First-principles data

Task: estimate the ωB97X-D3(BJ) result for gaseous MoF5(NiPr2) (name: (diisopropylamido)pentafluoromolybdenum).
Answer: maximum F-Mo-N angle 174 deg